Computed values

Substitutional Br on the Se site (site 3 of 5) in ordered GeS0.125Se0.875 in Pm (1 out of 14) was studied in HSE06 hybrid DFT (remark: doubtful: it includes the strain energy of another functional's geometry), where its substitution energy equals 0.94 eV.